[r2SCAN+rVV10] BeTe (100) on a NaCl (100) substrate: work of separation = 0.507 J m⁻², shortest nearest-neighbor distance across the interface = 2.12 angstrom, interface dipole potential = 3.10 eV